DFT results

[PBE] Sn3Ge3C2 (R3m) (remark: doubtful: it includes the strain energy of another functional's geometry): ΔE_mix vs. P-43m Sn3C5 and P-43m Sn3Ge5 = 138.5 meV per atom
[PET-MAD-S 1.6 (machine-learned potential)] Sn3Ge4C (P-43m): ΔE_mix vs. P-43m Sn3C5 and P-43m Sn3Ge5 = 144.8 meV per atom